Relaxed structures from a DFT study of Ba on Mg's site in MgZnO2 (Pmc21)

They can include metastable forms and reference structures, such as a clean host or a free molecule. Learned potentials proposed many of the starting structures, and made any amorphous part.

A periodic cell (BaMg15O32Zn16), relaxed in r2SCAN with forces of up to 0.23 eV/Å left:
64
Lattice="-6.5291 5.614 5.1527 -6.5291 5.614 -5.1527 -6.5291 -5.614 5.1527" pbc="T T T"
Mg -6.522 4.594 -2.382
O -8.223 3.709 -1.973
O -4.824 3.706 -1.972
O -9.83 6.503 -1.972
Mg -6.524 0.94 -0.017
Mg -9.696 0.98 0.033
Mg -3.35 0.979 0.032
Zn -8.214 3.701 -0.012
Zn -4.834 3.698 -0.011
Zn -11.336 3.834 0.017
Mg -13.053 6.548 0.023
Mg -9.785 6.562 -0.034
Zn -11.407 9.263 0.029
O -6.523 4.622 0.392
O -8.086 1.856 0.62
O -4.96 1.853 0.619
O -13.053 4.663 0.576
O -11.4 7.39 0.603
O -9.72 4.757 0.65
O -11.082 2.076 0.767
O -13.05 9.917 0.828
Mg -6.522 4.561 2.35
Mg -13.053 4.663 2.548
Mg -9.781 -0.962 2.557
Mg -6.524 -0.957 2.613
Mg -3.266 -0.96 2.555
Zn -8.141 1.862 2.594
Zn -4.908 1.861 2.593
Mg -16.353 4.679 2.609
Mg -9.754 4.678 2.609
Zn -14.696 7.464 2.573
Zn -11.411 7.461 2.573
Zn -14.724 1.908 2.696
Zn -11.386 1.906 2.695
O -8.155 -1.884 3.174
O -4.892 -1.883 3.173
O -13.055 0.935 3.186
O -9.747 0.889 3.18
O -6.525 0.909 3.216
O -14.693 3.827 3.178
O -11.413 3.825 3.177
O -8.113 3.763 3.178
O -4.933 3.761 3.18
O -13.054 6.527 3.17
O -16.36 6.553 3.218
O -9.745 6.552 3.218
Ba -6.521 -4.667 5.021
Mg -9.793 0.947 5.118
Zn -14.684 3.823 5.14
Zn -11.422 3.824 5.139
Zn -8.24 -1.779 5.172
Zn -8.165 3.651 5.179
Mg -13.051 0.971 5.266
O -14.736 1.935 5.608
O -11.369 1.936 5.607
O -16.351 4.715 5.743
O -9.752 4.713 5.741
O -9.857 -0.857 5.803
O -8.177 1.778 5.755
O -13.053 4.713 5.798
O -8.492 -3.538 5.92
O -13.052 0.9 7.639
Zn -14.755 1.91 7.574
Zn -11.35 1.912 7.573

A periodic cell (BaMg15O32Zn16, charge +2), relaxed in r2SCAN with forces of up to 0.26 eV/Å left:
64
Lattice="-6.5291 5.614 5.1527 -6.5291 5.614 -5.1527 -6.5291 -5.614 5.1527" pbc="T T T"
Mg -6.476 4.733 -2.383
O -8.159 3.77 -2.076
O -4.859 3.729 -1.956
O -9.884 6.495 -1.946
Zn -11.383 4.413 -0.203
Zn -8.187 3.7 -0.089
Mg -6.577 0.966 -0.024
Mg -3.373 0.996 -0.02
Zn -4.907 3.704 0.008
Mg -9.777 6.641 -0.016
Zn -11.247 9.26 -0.008
Mg -9.687 0.684 0.065
O -6.572 4.581 0.523
O -13.11 4.702 0.53
O -8.239 1.843 0.572
O -4.991 1.851 0.599
O -9.739 4.746 0.583
O -11.462 7.427 0.602
O -12.411 -0.526 0.839
O -11.357 0.467 1.306
Mg -9.821 -0.937 2.511
Mg -6.589 -0.949 2.538
Mg -3.258 -0.933 2.518
Zn -8.124 1.884 2.541
Mg -6.518 4.614 2.48
Mg -13.06 4.666 2.515
Mg -9.779 4.671 2.539
Zn -4.927 1.865 2.561
Mg -16.363 4.666 2.642
Zn -14.715 7.474 2.648
Zn -11.458 7.49 2.594
Zn -14.775 1.869 2.663
Zn -11.467 1.758 3.004
O -11.417 3.713 3.038
O -14.682 3.798 3.092
O -8.178 -1.883 3.222
O -4.916 -1.881 3.151
O -9.69 0.927 3.218
O -6.547 0.905 3.19
O -4.934 3.742 3.208
O -8.142 3.777 3.179
O -13.086 6.515 3.163
O -9.816 6.521 3.17
O -16.408 6.565 3.283
O -13.185 0.961 3.381
Ba -6.335 -3.837 4.934
Zn -8.457 3.603 5.048
Zn -14.501 3.672 5.031
Zn -11.452 3.843 5.046
Mg -9.761 0.943 5.146
Mg -6.594 1.024 5.141
Zn -8.401 -1.73 5.181
Mg -13.082 0.915 5.399
O -11.363 1.946 5.539
O -14.721 1.882 5.684
O -16.103 4.458 5.716
O -13.015 4.726 5.742
O -9.808 4.739 5.717
O -8.187 1.891 5.801
O -8.504 -3.554 5.882
O -9.939 -0.819 5.854
Zn -11.298 1.906 7.477
Zn -14.823 1.918 7.608
O -13.033 0.954 7.708

A periodic cell (BaMg15O32Zn16, charge +1, atomic moments summing to 0.9 μB), relaxed in r2SCAN with forces of up to 0.24 eV/Å left:
64
Lattice="-6.5291 5.614 5.1527 -6.5291 5.614 -5.1527 -6.5291 -5.614 5.1527" pbc="T T T"
Mg -6.532 4.59 -2.402
O -8.222 3.705 -1.978
O -4.842 3.706 -1.978
O -9.832 6.492 -1.976
Mg -6.531 0.932 -0.016
Mg -9.676 0.955 0.016
Mg -3.387 0.953 0.015
Zn -8.205 3.696 -0.02
Zn -4.861 3.697 -0.02
Zn -11.333 3.836 0.013
Mg -13.061 6.528 0.024
Mg -9.796 6.558 -0.028
Zn -11.419 9.26 0.017
O -6.533 4.625 0.407
O -8.092 1.86 0.627
O -4.97 1.86 0.628
O -13.061 4.63 0.578
O -9.723 4.74 0.642
O -11.417 7.391 0.597
O -11.045 2.077 0.781
O -13.061 9.952 0.798
Mg -6.532 4.553 2.372
Mg -9.786 -0.981 2.554
Mg -6.532 -0.984 2.609
Mg -3.278 -0.981 2.555
Zn -8.139 1.846 2.601
Zn -4.924 1.844 2.601
Mg -13.061 4.658 2.555
Mg -9.759 4.666 2.608
Zn -14.699 7.457 2.571
Zn -11.422 7.459 2.57
Zn -14.742 1.896 2.705
Zn -11.379 1.896 2.707
O -8.165 -1.904 3.182
O -4.899 -1.904 3.183
O -13.06 0.946 3.176
O -9.758 0.878 3.177
O -6.532 0.884 3.215
O -8.127 3.742 3.177
O -4.936 3.741 3.177
O -14.701 3.803 3.171
O -11.422 3.803 3.171
O -16.361 6.54 3.211
O -13.06 6.519 3.171
O -9.762 6.54 3.21
Ba -6.53 -4.601 5.053
Mg -9.797 0.944 5.125
Zn -14.691 3.806 5.139
Zn -11.435 3.806 5.139
Zn -8.259 -1.78 5.165
Zn -8.176 3.647 5.17
Mg -13.061 0.967 5.268
O -14.741 1.922 5.611
O -11.381 1.922 5.611
O -16.359 4.7 5.737
O -9.765 4.698 5.738
O -9.87 -0.875 5.793
O -8.177 1.778 5.751
O -13.063 4.7 5.793
O -8.547 -3.539 5.932
Zn -14.765 1.89 7.578
Zn -11.359 1.891 7.577
O -13.061 0.888 7.682
Mg -9.834 -0.947 7.76

A periodic cell (BaMg39O80Zn40), relaxed in r2SCAN:
160
Lattice="13.0582 0 0 6.5291 5.614 -10.3053 6.5291 11.228 5.1527" pbc="T T T"
Mg 9.784 4.66 -7.753
Mg 13.057 4.673 -7.766
Mg 16.331 4.66 -7.749
Zn 11.43 7.484 -7.733
Zn 14.684 7.483 -7.73
Mg 9.795 10.279 -7.732
Mg 13.056 10.272 -7.744
Mg 16.318 10.28 -7.73
Mg 19.587 10.287 -7.726
Mg 6.529 4.566 -7.634
Zn 8.217 7.514 -7.645
Zn 17.896 7.519 -7.647
O 6.526 6.515 -7.198
O 11.425 9.367 -7.152
O 14.687 9.367 -7.151
O 9.826 6.507 -7.092
O 13.056 6.528 -7.124
O 16.29 6.509 -7.091
O 17.96 9.411 -7.105
O 21.212 9.408 -7.107
O 13.052 12.145 -7.136
O 16.321 12.155 -7.126
O 19.583 12.16 -7.123
O 22.842 12.153 -7.126
Zn 11.419 3.788 -5.219
Zn 14.693 3.788 -5.217
Mg 6.529 6.55 -5.197
Mg 13.058 6.564 -5.159
Zn 11.43 9.346 -5.163
Zn 14.684 9.347 -5.162
Mg 16.355 12.145 -5.155
Mg 22.817 12.144 -5.154
Mg 13.056 12.156 -5.163
Zn 14.713 14.864 -5.169
Zn 24.454 14.865 -5.168
Zn 17.944 14.964 -5.153
Zn 21.226 14.961 -5.15
Zn 4.872 3.729 -5.121
Zn 8.189 3.728 -5.122
Mg 9.806 6.561 -5.132
Mg 16.31 6.562 -5.132
Zn 8.139 9.363 -5.124
Zn 17.981 9.364 -5.122
Mg 19.587 12.187 -5.145
O 6.531 4.685 -4.572
O 13.057 4.691 -4.554
O 8.152 7.457 -4.597
O 11.434 7.47 -4.559
O 14.681 7.47 -4.559
O 17.965 7.457 -4.597
O 9.796 10.279 -4.568
O 13.057 10.29 -4.552
O 16.322 10.279 -4.57
O 11.397 13.001 -4.582
O 14.717 13 -4.583
O 17.959 13.091 -4.56
O 21.215 13.089 -4.557
O 16.292 15.935 -4.581
O 19.586 15.921 -4.584
O 22.877 15.935 -4.578
O 9.801 4.698 -4.524
O 16.315 4.698 -4.526
O 19.589 10.33 -4.501
O 13.056 15.536 -4.402
Zn 11.35 1.912 -2.744
Zn 14.77 1.912 -2.746
Zn 4.903 1.867 -2.582
Zn 8.164 1.867 -2.582
Mg 13.057 4.641 -2.583
Mg 6.529 4.65 -2.59
Mg 9.798 4.659 -2.561
Mg 16.318 4.659 -2.563
Zn 8.153 7.462 -2.606
Zn 11.434 7.482 -2.577
Zn 14.677 7.482 -2.577
Zn 17.962 7.461 -2.607
Mg 9.81 10.254 -2.609
Mg 13.058 10.271 -2.582
Mg 16.307 10.254 -2.611
Zn 11.43 13.087 -2.605
Zn 14.689 13.087 -2.606
Zn 17.971 13.091 -2.552
Mg 19.588 10.291 -2.513
Zn 21.209 13.09 -2.547
O 4.895 3.748 -1.994
O 8.163 3.747 -1.993
O 11.43 3.728 -1.979
O 14.685 3.727 -1.981
O 6.529 6.52 -1.983
O 9.795 6.535 -1.981
O 13.056 6.511 -1.97
O 16.318 6.536 -1.983
O 8.184 9.343 -2.044
O 17.934 9.344 -2.046
O 11.434 9.36 -1.987
O 14.683 9.361 -1.988
O 9.805 12.12 -2.023
O 13.06 12.143 -1.979
O 16.316 12.121 -2.026
O 17.955 15 -2.045
O 21.218 15 -2.043
O 19.588 12.162 -1.912
O 11.385 14.947 -1.948
O 14.731 14.947 -1.949
Ba 13.062 0.959 -0.144
Zn 8.207 9.339 -0.068
Zn 17.909 9.339 -0.071
Mg 9.83 12.168 -0.068
Mg 16.292 12.168 -0.07
Mg 6.53 0.944 -0.029
Mg 3.369 0.977 -0.002
Mg 9.69 0.977 0
Zn 4.906 3.755 0.005
Zn 8.156 3.755 0.005
Zn 11.357 3.838 0.013
Zn 14.761 3.836 0.011
Mg 6.528 6.583 -0.01
Mg 9.782 6.615 -0.011
Mg 13.058 6.573 -0.001
Mg 16.332 6.613 -0.013
Zn 11.435 9.363 0
Zn 14.688 9.363 0
Mg 13.061 12.179 -0.008
Mg 19.588 12.193 0.127
O 19.587 10.228 0.412
O 17.882 13.136 0.45
O 21.296 13.134 0.448
O 4.966 1.879 0.588
O 8.093 1.879 0.59
O 6.531 4.718 0.595
O 13.059 4.691 0.596
O 3.32 4.774 0.604
O 9.74 4.774 0.606
O 8.154 7.49 0.588
O 11.429 7.481 0.585
O 14.687 7.482 0.585
O 17.96 7.49 0.587
O 9.797 10.315 0.594
O 13.06 10.31 0.603
O 16.323 10.316 0.595
O 11.433 13.069 0.591
O 14.689 13.069 0.59
O 1.966 2.062 0.735
O 11.093 2.063 0.734
Mg 6.527 10.175 2.356
O 19.589 12.134 2.496
Zn 4.884 7.477 2.574
Zn 8.159 7.476 2.575
Zn 11.418 7.49 2.577
Zn 14.686 7.491 2.578
Mg 9.779 10.283 2.568
Mg 13.058 10.262 2.574
Mg 16.336 10.283 2.569
O 8.135 9.383 3.145
O 17.978 9.383 3.146
O 11.412 9.378 3.158
O 14.703 9.377 3.16
O 13.061 12.136 3.16
O 9.774 12.158 3.18
O 16.347 12.157 3.183

A periodic cell (BaMg15O32Zn16), relaxed in HSE06:
64
Lattice="-6.5291 5.614 5.1527 -6.5291 5.614 -5.1527 -6.5291 -5.614 5.1527" pbc="T T T"
Mg -6.523 4.596 -2.397
O -8.22 3.709 -1.972
O -4.827 3.709 -1.972
O -9.825 6.509 -1.974
Mg -6.524 0.941 -0.012
Mg -9.703 0.979 0.03
Mg -3.344 0.979 0.03
Zn -8.207 3.7 -0.012
Zn -4.841 3.7 -0.012
Zn -11.343 3.829 0.021
Mg -13.053 6.551 0.02
Mg -9.784 6.558 -0.034
Zn -11.41 9.263 0.031
O -6.524 4.621 0.409
O -8.092 1.854 0.62
O -4.955 1.854 0.62
O -13.053 4.667 0.578
O -9.723 4.75 0.642
O -11.399 7.393 0.605
O -11.11 2.061 0.754
O -13.053 9.942 0.811
Mg -6.523 4.566 2.364
Mg -9.781 -0.957 2.559
Mg -6.524 -0.955 2.609
Mg -3.266 -0.957 2.559
Zn -8.142 1.863 2.594
Zn -4.905 1.863 2.594
Mg -16.351 4.678 2.604
Mg -13.053 4.668 2.551
Mg -9.755 4.678 2.604
Zn -14.695 7.462 2.575
Zn -11.41 7.462 2.575
Zn -14.718 1.907 2.687
Zn -11.388 1.906 2.687
O -8.154 -1.882 3.175
O -4.893 -1.882 3.174
O -13.053 0.934 3.184
O -9.751 0.895 3.178
O -6.524 0.912 3.212
O -14.692 3.824 3.176
O -11.413 3.823 3.176
O -8.117 3.762 3.182
O -4.93 3.762 3.182
O -13.053 6.532 3.172
O -16.359 6.552 3.212
O -9.746 6.552 3.212
Ba -6.523 -4.669 5.037
Mg -9.792 0.944 5.118
Zn -14.686 3.819 5.136
Zn -11.42 3.819 5.136
Zn -8.233 -1.785 5.173
Zn -8.166 3.649 5.183
Mg -13.053 0.968 5.273
O -14.737 1.934 5.613
O -11.368 1.934 5.613
O -16.352 4.712 5.742
O -9.754 4.712 5.742
O -9.853 -0.864 5.795
O -8.178 1.779 5.757
O -13.053 4.709 5.792
O -8.467 -3.553 5.907
Zn -14.754 1.913 7.577
Zn -11.351 1.913 7.577
O -13.052 0.905 7.674

A periodic cell (BaMg15O32Zn16, charge +1, net moment 1 μB), relaxed in HSE06 with forces of up to 0.12 eV/Å left:
64
Lattice="-6.5291 5.614 5.1527 -6.5291 5.614 -5.1527 -6.5291 -5.614 5.1527" pbc="T T T"
Mg -6.512 4.599 -2.446
O -8.189 3.713 -1.984
O -4.831 3.714 -1.982
O -9.818 6.505 -1.975
Mg -6.534 0.944 -0.01
Mg -3.448 0.901 -0.029
Mg -9.697 0.961 0.01
Zn -8.185 3.703 -0.018
Zn -4.874 3.713 -0.024
Zn -11.323 3.818 0
Mg -13.033 6.546 0.015
Mg -9.793 6.549 -0.02
Zn -11.402 9.288 0.011
O -6.522 4.638 0.451
O -8.1 1.857 0.617
O -4.952 1.868 0.624
O -13.046 4.642 0.582
O -9.724 4.734 0.631
O -11.397 7.415 0.598
O -11.128 2.024 0.716
O -13.042 10.024 0.752
Mg -6.516 4.573 2.411
Mg -9.778 -0.961 2.543
Mg -6.507 -0.966 2.588
Mg -3.253 -0.973 2.56
Zn -8.136 1.851 2.59
Zn -4.92 1.856 2.606
Mg -16.347 4.681 2.613
Mg -13.032 4.667 2.561
Mg -9.742 4.66 2.589
Zn -14.675 7.459 2.574
Zn -11.407 7.468 2.561
Zn -11.354 1.896 2.669
Zn -14.723 1.897 2.843
O -13.054 0.942 3.144
O -8.146 -1.899 3.17
O -4.883 -1.887 3.168
O -9.748 0.883 3.189
O -6.522 0.891 3.208
O -8.117 3.743 3.177
O -4.91 3.745 3.171
O -14.682 3.806 3.161
O -11.398 3.8 3.169
O -16.33 6.547 3.197
O -13.031 6.527 3.175
O -9.733 6.546 3.196
Ba -6.631 -4.544 5.122
Zn -8.229 -1.642 5.111
Mg -9.785 0.956 5.132
Zn -14.669 3.821 5.141
Zn -11.409 3.785 5.134
Mg -13.034 0.949 5.238
Zn -8.145 3.642 5.164
O -14.712 1.915 5.591
O -11.378 1.91 5.637
O -16.327 4.698 5.733
O -9.74 4.699 5.74
O -9.853 -0.88 5.794
O -8.155 1.778 5.754
O -13.032 4.702 5.772
O -8.637 -3.461 5.956
Zn -14.736 1.895 7.555
Zn -11.344 1.895 7.606
O -13.045 0.904 7.795

A periodic cell (BaMg15O32Zn16, charge +2), relaxed in HSE06 with forces of up to 0.18 eV/Å left:
64
Lattice="-6.5291 5.614 5.1527 -6.5291 5.614 -5.1527 -6.5291 -5.614 5.1527" pbc="T T T"
Mg -6.473 4.738 -2.376
O -8.158 3.771 -2.07
O -4.859 3.729 -1.954
O -9.883 6.495 -1.948
Zn -11.386 4.393 -0.207
Zn -8.188 3.7 -0.083
Mg -9.686 0.689 0.048
Mg -6.574 0.967 -0.022
Mg -3.367 1.001 -0.019
Zn -4.907 3.705 0.009
Mg -9.781 6.636 -0.016
Zn -11.245 9.267 -0.007
O -6.572 4.58 0.519
O -13.105 4.69 0.532
O -8.24 1.842 0.574
O -4.988 1.853 0.602
O -9.748 4.74 0.581
O -11.463 7.434 0.602
O -12.385 -0.49 0.852
O -11.37 0.497 1.263
Mg -9.823 -0.93 2.515
Mg -6.59 -0.947 2.538
Mg -3.257 -0.934 2.518
Zn -8.134 1.874 2.543
Mg -6.518 4.615 2.478
Mg -13.059 4.666 2.519
Mg -9.783 4.675 2.539
Zn -4.931 1.863 2.564
Mg -16.361 4.66 2.634
Zn -14.713 7.479 2.642
Zn -11.459 7.489 2.593
Zn -14.771 1.87 2.664
Zn -11.462 1.762 3.016
O -11.417 3.717 3.049
O -14.68 3.795 3.099
O -8.176 -1.884 3.222
O -4.919 -1.888 3.151
O -9.695 0.927 3.231
O -6.549 0.905 3.191
O -4.935 3.741 3.21
O -8.144 3.773 3.172
O -13.087 6.519 3.161
O -9.813 6.527 3.168
O -16.401 6.561 3.266
O -13.178 0.965 3.382
Ba -6.352 -3.887 4.913
Zn -8.465 3.602 5.035
Zn -14.509 3.679 5.039
Mg -6.592 1.017 5.144
Zn -11.45 3.843 5.054
Zn -8.4 -1.734 5.178
Mg -9.758 0.942 5.156
Mg -13.083 0.916 5.404
O -11.362 1.947 5.547
O -14.726 1.883 5.679
O -16.107 4.468 5.72
O -13.015 4.725 5.742
O -9.805 4.739 5.715
O -9.933 -0.825 5.849
O -8.182 1.897 5.798
O -8.486 -3.558 5.879
Zn -11.309 1.895 7.486
Zn -14.824 1.924 7.599
O -13.041 0.955 7.721

A periodic cell (BaMg15O32Zn16, charge +1, net moment 1 μB), relaxed in HSE06 with forces of up to 0.11 eV/Å left:
64
Lattice="-6.5291 5.614 5.1527 -6.5291 5.614 -5.1527 -6.5291 -5.614 5.1527" pbc="T T T"
Mg -6.532 4.599 -2.441
O -8.211 3.707 -1.981
O -4.854 3.708 -1.981
O -9.834 6.488 -1.971
Mg -9.653 0.925 -0.005
Mg -6.532 0.929 -0.014
Mg -3.409 0.926 -0.004
Zn -8.186 3.697 -0.018
Zn -4.877 3.697 -0.018
Zn -11.33 3.869 -0.005
Mg -13.061 6.527 0.016
Mg -9.804 6.556 -0.022
Zn -11.433 9.275 0.015
O -6.532 4.633 0.449
O -8.097 1.853 0.621
O -4.967 1.853 0.621
O -13.061 4.618 0.578
O -9.728 4.732 0.636
O -11.424 7.402 0.597
O -11.035 2.065 0.762
O -13.061 10.054 0.751
Mg -6.532 4.569 2.414
Mg -9.792 -0.98 2.552
Mg -6.532 -0.982 2.592
Mg -3.272 -0.98 2.551
Zn -8.136 1.846 2.597
Zn -4.927 1.845 2.597
Mg -13.062 4.653 2.558
Mg -9.757 4.66 2.602
Zn -14.692 7.459 2.566
Zn -11.431 7.459 2.567
Zn -14.753 1.884 2.735
Zn -11.369 1.884 2.738
O -8.164 -1.905 3.181
O -4.9 -1.905 3.181
O -13.061 0.946 3.153
O -9.758 0.875 3.181
O -6.532 0.876 3.209
O -8.133 3.735 3.177
O -4.931 3.735 3.177
O -14.703 3.79 3.162
O -11.419 3.79 3.161
O -16.353 6.535 3.197
O -13.061 6.513 3.17
O -9.77 6.535 3.197
Ba -6.531 -4.498 5.135
Zn -8.263 -1.748 5.148
Mg -9.789 0.942 5.13
Zn -14.691 3.787 5.135
Zn -11.432 3.788 5.134
Zn -8.16 3.662 5.168
Mg -13.061 0.951 5.263
O -14.735 1.905 5.623
O -11.387 1.906 5.623
O -8.169 1.788 5.75
O -16.349 4.688 5.736
O -9.774 4.688 5.735
O -9.865 -0.882 5.789
O -13.061 4.688 5.773
O -8.555 -3.551 5.913
Zn -14.763 1.886 7.588
Zn -11.359 1.886 7.587
Mg -9.836 -0.955 7.754
O -13.061 0.9 7.792

A periodic cell (BaMg15O32Zn16, charge +2), relaxed in DD-RSH-CAM with forces of up to 0.18 eV/Å left:
64
Lattice="-6.5291 5.614 5.1527 -6.5291 5.614 -5.1527 -6.5291 -5.614 5.1527" pbc="T T T"
Mg -6.459 4.745 -2.358
O -8.149 3.78 -2.066
O -4.854 3.73 -1.952
O -9.884 6.491 -1.943
Zn -11.4 4.389 -0.224
Zn -8.195 3.71 -0.072
Mg -9.668 0.691 0.034
Mg -6.564 0.959 -0.02
Mg -3.367 0.997 -0.016
Zn -4.907 3.705 0.013
Mg -9.781 6.634 -0.019
Zn -11.234 9.275 -0.004
O -6.572 4.589 0.519
O -13.1 4.701 0.545
O -8.226 1.836 0.563
O -4.983 1.847 0.599
O -9.768 4.75 0.578
O -11.464 7.433 0.593
O -12.33 -0.462 0.892
O -11.347 0.537 1.246
Mg -9.824 -0.924 2.52
Mg -6.593 -0.946 2.54
Mg -3.248 -0.929 2.516
Zn -8.14 1.861 2.538
Mg -6.525 4.609 2.463
Mg -13.063 4.67 2.528
Mg -9.795 4.68 2.531
Zn -4.933 1.861 2.566
Mg -16.361 4.658 2.622
Zn -14.708 7.486 2.635
Zn -11.454 7.486 2.592
Zn -14.774 1.878 2.669
Zn -11.448 1.761 3.039
O -4.916 -1.881 3.139
O -11.421 3.726 3.068
O -14.683 3.804 3.108
O -8.176 -1.886 3.217
O -6.548 0.901 3.199
O -4.936 3.75 3.208
O -8.157 3.771 3.156
O -13.086 6.521 3.168
O -9.805 6.525 3.171
O -9.689 0.916 3.253
O -16.398 6.553 3.255
O -13.17 0.965 3.375
Ba -6.378 -3.906 4.907
Zn -8.496 3.582 5.014
Zn -14.529 3.684 5.05
Mg -6.597 1.017 5.147
Zn -11.46 3.836 5.071
Zn -8.378 -1.745 5.18
Mg -9.764 0.925 5.164
Mg -13.092 0.917 5.393
O -11.36 1.932 5.546
O -14.732 1.878 5.662
O -16.113 4.49 5.73
O -13.026 4.724 5.748
O -9.811 4.735 5.717
O -9.919 -0.836 5.845
O -8.192 1.887 5.789
O -8.479 -3.574 5.873
Zn -11.327 1.892 7.491
Zn -14.823 1.927 7.579
O -13.051 0.941 7.719

A periodic cell (BaMg15O32Zn16, charge +1, net moment 1 μB), relaxed in DD-RSH-CAM with forces of up to 0.12 eV/Å left:
64
Lattice="-6.5291 5.614 5.1527 -6.5291 5.614 -5.1527 -6.5291 -5.614 5.1527" pbc="T T T"
Mg -6.542 4.583 -2.454
O -8.222 3.711 -1.978
O -4.865 3.709 -1.983
O -9.837 6.492 -1.956
Zn -11.369 3.996 -0.063
Mg -9.586 0.874 -0.045
Mg -6.513 0.939 -0.006
Ba -12.946 1.003 -0.033
Mg -3.342 0.96 0.014
Zn -8.185 3.704 -0.017
Zn -4.877 3.695 -0.017
Mg -9.792 6.555 -0.019
Zn -11.432 9.235 0.015
O -6.536 4.625 0.466
O -8.104 1.846 0.615
O -4.944 1.841 0.613
O -13.07 4.647 0.586
O -9.742 4.725 0.639
O -11.422 7.371 0.6
O -10.934 2.14 0.798
O -13.068 9.995 0.754
Mg -6.541 4.576 2.413
Mg -3.267 -0.958 2.547
Mg -9.807 -0.971 2.562
Mg -6.556 -0.96 2.582
Zn -4.919 1.844 2.59
Zn -8.142 1.85 2.601
Mg -13.079 4.665 2.564
Mg -9.771 4.678 2.606
Zn -14.7 7.465 2.562
Zn -11.434 7.45 2.578
Zn -14.759 1.894 2.67
Zn -11.398 1.892 2.93
O -8.174 -1.884 3.163
O -4.912 -1.893 3.153
O -13.065 0.918 3.152
O -9.766 0.883 3.192
O -6.536 0.888 3.213
O -8.148 3.745 3.168
O -4.938 3.744 3.175
O -14.715 3.803 3.171
O -11.432 3.808 3.169
O -16.38 6.536 3.191
O -13.08 6.519 3.184
O -9.776 6.537 3.201
Mg -9.782 0.912 5.139
Zn -14.699 3.768 5.135
Zn -11.439 3.824 5.15
Zn -8.258 -1.813 5.156
Mg -6.551 0.929 5.168
Zn -8.186 3.659 5.166
Mg -13.085 0.929 5.251
O -14.736 1.895 5.637
O -11.399 1.899 5.563
O -8.189 1.785 5.749
O -16.368 4.692 5.744
O -9.783 4.699 5.743
O -9.859 -0.893 5.785
O -13.082 4.701 5.774
O -8.431 -3.608 5.868
Zn -11.376 1.892 7.538
Zn -14.76 1.89 7.607
Mg -9.842 -0.96 7.735
O -13.058 0.902 7.798

A periodic cell (BaMg15O32Zn16), relaxed in DD-RSH-CAM:
64
Lattice="-6.5291 5.614 5.1527 -6.5291 5.614 -5.1527 -6.5291 -5.614 5.1527" pbc="T T T"
Mg -6.524 4.598 -2.421
O -8.214 3.718 -1.974
O -4.833 3.718 -1.974
O -9.827 6.51 -1.964
Mg -6.524 0.937 -0.009
Mg -9.701 0.975 0.028
Mg -3.346 0.975 0.028
Zn -8.196 3.704 -0.011
Zn -4.851 3.704 -0.011
Zn -11.341 3.827 0.024
Mg -13.053 6.542 0.017
Mg -9.785 6.551 -0.031
Zn -11.406 9.258 0.03
O -6.524 4.625 0.436
O -8.093 1.848 0.612
O -4.954 1.848 0.612
O -13.053 4.666 0.588
O -9.724 4.749 0.641
O -11.399 7.387 0.6
O -11.105 2.053 0.749
O -13.052 9.94 0.799
Mg -6.523 4.582 2.379
Mg -6.524 -0.951 2.604
Mg -9.783 -0.949 2.564
Mg -3.264 -0.949 2.563
Zn -8.141 1.862 2.59
Zn -4.906 1.862 2.59
Mg -13.053 4.676 2.557
Mg -9.755 4.686 2.598
Zn -14.693 7.465 2.575
Zn -11.413 7.464 2.575
Zn -14.728 1.91 2.687
Zn -11.378 1.91 2.687
O -8.155 -1.874 3.169
O -4.892 -1.874 3.169
O -13.053 0.931 3.173
O -9.749 0.896 3.188
O -6.524 0.91 3.212
O -14.694 3.83 3.174
O -11.411 3.829 3.174
O -8.121 3.765 3.176
O -4.926 3.765 3.176
O -13.053 6.533 3.179
O -16.356 6.552 3.211
O -9.749 6.552 3.211
Ba -6.522 -4.673 5.053
Mg -9.791 0.937 5.122
Zn -14.688 3.813 5.136
Zn -11.418 3.813 5.136
Zn -8.235 -1.787 5.177
Zn -8.17 3.644 5.182
Mg -13.053 0.959 5.266
O -14.736 1.923 5.611
O -11.37 1.923 5.611
O -16.349 4.712 5.75
O -9.756 4.712 5.75
O -9.853 -0.865 5.794
O -8.177 1.773 5.753
O -13.053 4.707 5.789
O -8.472 -3.56 5.902
Zn -14.751 1.914 7.576
Zn -11.354 1.914 7.576
O -13.052 0.911 7.698
Mg -9.821 -0.928 7.751

A periodic cell (BaMg15O32Zn16, charge +1, net moment 1 μB), relaxed in DD-RSH-CAM with forces of up to 0.12 eV/Å left:
64
Lattice="-6.5291 5.614 5.1527 -6.5291 5.614 -5.1527 -6.5291 -5.614 5.1527" pbc="T T T"
Mg -6.51 4.587 -2.451
O -8.19 3.719 -1.981
O -4.827 3.719 -1.98
O -9.818 6.505 -1.963
Mg -6.538 0.947 -0.009
Mg -3.459 0.883 -0.049
Mg -9.71 0.967 0.012
Zn -8.178 3.703 -0.015
Zn -4.866 3.711 -0.02
Zn -11.325 3.808 0.003
Mg -13.032 6.549 0.014
Mg -9.8 6.535 -0.016
Zn -11.398 9.28 0.011
O -6.516 4.634 0.466
O -8.108 1.848 0.611
O -4.947 1.853 0.612
O -13.041 4.653 0.588
O -9.724 4.73 0.632
O -11.394 7.407 0.595
O -11.154 2.012 0.715
O -13.042 10.006 0.756
Mg -6.513 4.583 2.414
Mg -9.784 -0.949 2.544
Mg -6.5 -0.953 2.58
Mg -3.25 -0.963 2.564
Zn -8.135 1.852 2.588
Zn -4.913 1.857 2.598
Mg -16.342 4.69 2.605
Mg -13.032 4.678 2.565
Mg -9.739 4.663 2.582
Zn -14.68 7.463 2.575
Zn -11.413 7.473 2.56
Zn -11.35 1.904 2.67
Zn -14.715 1.901 2.922
O -13.045 0.925 3.146
O -8.143 -1.885 3.151
O -4.882 -1.876 3.163
O -9.745 0.885 3.196
O -6.519 0.895 3.211
O -8.115 3.749 3.175
O -14.681 3.819 3.167
O -11.396 3.813 3.17
O -4.904 3.751 3.165
O -16.336 6.549 3.199
O -13.035 6.533 3.18
O -9.734 6.546 3.186
Ba -6.633 -4.599 5.106
Zn -8.212 -1.614 5.088
Mg -9.791 0.948 5.133
Zn -14.673 3.833 5.148
Zn -11.413 3.78 5.135
Mg -13.028 0.938 5.245
Zn -8.149 3.632 5.168
O -14.714 1.909 5.564
O -11.376 1.903 5.634
O -16.332 4.707 5.741
O -9.742 4.701 5.746
O -9.839 -0.882 5.79
O -8.161 1.767 5.75
O -13.031 4.71 5.774
O -8.641 -3.47 5.949
Zn -14.732 1.899 7.54
Zn -11.354 1.899 7.605
O -13.052 0.908 7.799
